{"formula": "amorphous SiO2 with 4.1 OH per nm²", "case": "reaction O-H* + Hf(MeCp)2Me2 → O-Hf(MeCp)2Me* + CH4 (Hf(MeCp)2Me2 = dimethylbis(methylcyclopentadienyl)hafnium) at a full inhibitor layer of acetic acid (bound by AcOH + OH* → C2H3O2* + H2O; 3.4 per nm²), 1.45 nm² cell, gas at 10 Pa", "xc": "transition-state theory on optB88-vdW//r²SCAN+rVV10", "remark": "not checked against measurements; one patch of a glass that a learned potential made; the slab has a lower form; with estimated vibrations", "lg(k/s⁻¹) for the reaction starting from the adsorbed state, 250 °C": -2.6}
{"formula": "a-Al2O3 (7.2 OH/nm²)", "case": "reaction O-H* + acetone → O-(acetone·H)*, lateral cell area 1.11 nm², under 10 Pa of gas", "xc": "transition-state theory on optB88-vdW//r²SCAN+rVV10", "remark": "r2SCAN+rVV10 missed its lab check on sticking probabilities; includes a surface proton's move; one patch of a glass that a learned potential made; the slab has a lower form; with estimated vibrations", "lg(k/s⁻¹) for the reaction starting from the adsorbed state, 250 °C": 1.0}
{"formula": "clean TiN(100)", "case": "reaction Ru(dmbd)(CO)3 → Ru(CO)3* + dmbd* (Ru(dmbd)(CO)3 = tricarbonyl(2,3-dimethylbutadiene)ruthenium) at a full inhibitor layer of butanethiol (bound by BuSH → C4H9S* + ½ H2; 5.6 per nm²), lateral cell area 1.78 nm², under 10 Pa of gas", "xc": "transition-state theory on rev-vdW-DF2//r²SCAN+rVV10", "remark": "not checked against measurements; from a constrained structure, not a true saddle; its electronic state is in doubt; the inhibitors move aside, over an unknown barrier; the reference layer relaxed to a lower form; with estimated vibrations", "lg(k/s⁻¹) for the reaction starting from the adsorbed state, 250 °C": -53.2}
{"formula": "a-HfO2 (6.7 OH/nm²)", "case": "reaction MoCl5 → MoCl4* + Cl* at a full inhibitor layer of (dimethylamino)trimethylsilane (bound by SiMe3(NMe2) + H* → SiC3H9* + C2H7N; 2.5 per nm²), less one molecule per cell,, lateral cell area 1.19 nm², under 10 Pa of gas", "xc": "transition-state theory on optB88-vdW//r²SCAN+rVV10", "remark": "not checked against measurements; one patch of a glass that a learned potential made; with estimated vibrations", "lg(k/s⁻¹) for the reaction starting from the adsorbed state, 400 °C": 0.9}
{"formula": "amorphous Si3N4 with surface densities of 4.3 NH2 and 4.3 NH per nm²", "case": "reaction [CH3O3S]* + MoCl5 → Cl* + [CH3O3S]MoCl4 at a full inhibitor layer of methanesulfonic acid (bound by MeSO3H + NH2* → CH3SO3* + NH3; 3.4 per nm²), lateral cell area 1.16 nm², under 10 Pa of gas", "xc": "transition-state theory on optB88-vdW//r²SCAN+rVV10", "remark": "not checked against measurements; its edge-sharing tetrahedra may be unusually reactive; one patch of a glass that a learned potential made; the slab has a lower form; with estimated vibrations", "lg(k/s⁻¹) for the reaction starting from the adsorbed state, 400 °C": -3.2}
{"formula": "model native oxide of W: a-WO3, 4.1 OH nm⁻²", "case": "reaction MoO2Br2 → MoO2Br* + Br*, lateral cell area 1.46 nm², under 10 Pa of gas", "xc": "transition-state theory on optB88-vdW//r²SCAN+rVV10", "remark": "r2SCAN+rVV10 missed its lab check on sticking probabilities; a lower path may exist; a structure isn't fully relaxed; one patch of a glass that a learned potential made; the saddle may be that of another motion; with estimated vibrations", "lg(k/s⁻¹) for the reaction starting from the adsorbed state, 250 °C": 9.4}
{"formula": "bare W(110) slab", "case": "reaction [C4H7O]* + Mo(NtBu)2(NMe2)2 → NMe2* + [C4H7O]Mo(NtBu)2(NMe2)* (Mo(NtBu)2(NMe2)2 = bis(tert-butylimido)bis(dimethylamido)molybdenum) at a full inhibitor layer of butanal (bound by butanal → C4H7O* + ½ H2; 4.0 per nm²), less one molecule per cell,, lateral cell area 1.48 nm², under 10 Pa of gas", "xc": "transition-state theory on rev-vdW-DF2//r²SCAN+rVV10", "remark": "not checked against measurements; an unconfirmed saddle; its electronic state is in doubt; with estimated vibrations", "lg(k/s⁻¹) for the reaction starting from the adsorbed state, 250 °C": -9.7}
{"formula": "bare Cu(111)", "case": "reaction HfCp(NMe2)3 → Hf(C5H5)(NMe2)2* + NMe2* (HfCp(NMe2)3 = (cyclopentadienyl)tris(dimethylamido)hafnium) at a full inhibitor layer of 1-hexyne (bound by BuCCH → C6H9* + ½ H2; 6.1 per nm²), less one molecule per cell,, 1.48 nm² cell, gas at 10 Pa", "xc": "transition-state theory on rev-vdW-DF2//r²SCAN+rVV10", "remark": "not checked against measurements; a surface atom is drawn up, over an unknown barrier; from a constrained structure, not a true saddle; with estimated vibrations", "lg(k/s⁻¹) for the reaction starting from the adsorbed state, 250 °C": -33.3}
{"formula": "bare Mo(110) slab", "case": "reaction Mo(NtBu)2(NMe2)2 → Mo(NtBu)(NMe2)2* + NtBu* (Mo(NtBu)2(NMe2)2 = bis(tert-butylimido)bis(dimethylamido)molybdenum) at a full inhibitor layer of butanethiol (bound by BuSH → C4H9S* + ½ H2; 5.9 per nm²), lateral cell area 1.54 nm², under 10 Pa of gas", "xc": "transition-state theory on optB88-vdW//r²SCAN+rVV10", "remark": "not checked against measurements; a surface atom is drawn up, over an unknown barrier; from a constrained structure, not a true saddle; the top may be a constrained point on the way into the layer; with estimated vibrations", "lg(k/s⁻¹) for the reaction starting from the adsorbed state, 250 °C": -73.0}
{"formula": "Cu2O(100) with 5.6×10¹⁴ cm⁻² bridging OH (copper native oxide model)", "case": "reaction O-H* + Ru(tmm)(CO)3 → O-Ru(CO)3(tmm·H)* (Ru(tmm)(CO)3 = tricarbonyl(trimethylenemethane)ruthenium) at a full inhibitor layer of butanethiol (bound by BuSH + OH* → C4H9S* + H2O; 5.6 per nm²), less one molecule per cell,, lateral cell area 1.43 nm², under 10 Pa of gas", "xc": "transition-state theory on HSE06-D3(BJ)//r²SCAN+rVV10", "remark": "not checked against measurements; from a constrained structure, not a true saddle; with estimated vibrations", "lg(k/s⁻¹) for the reaction starting from the adsorbed state, 250 °C": -33.5}
{"formula": "bare Ru(0001)", "case": "reaction Hf(NEtMe)4 → Hf(NEtMe)3* + NEtMe* (Hf(NEtMe)4 = tetrakis(ethylmethylamido)hafnium) at a full inhibitor layer of pyridine (bound by pyridine → pyridine*; 2.5 per nm²), 1.57 nm² cell, gas at 10 Pa", "xc": "transition-state theory on optB88-vdW//r²SCAN+rVV10", "remark": "not checked against measurements; an unconfirmed saddle; the inhibitors move aside, over an unknown barrier; with estimated vibrations", "lg(k/s⁻¹) for the reaction starting from the adsorbed state, 250 °C": 3.6}
{"formula": "a-TiO2 (4.1 OH/nm²)", "case": "reaction O-H* + MoO2(acac)2 → O-MoO(OH)(acac)2* (MoO2(acac)2 = bis(acetylacetonato)dioxomolybdenum), lateral cell area 1.46 nm², under 10 Pa of gas", "xc": "transition-state theory on rev-vdW-DF2//r²SCAN+rVV10", "remark": "this method missed its lab check on sticking probabilities; a higher saddle may lie on the way; a lower path may exist; a lower, reacted state exists; one patch of a glass that a learned potential made; with estimated vibrations", "lg(k/s⁻¹) for the reaction starting from the adsorbed state, 250 °C": 1.3}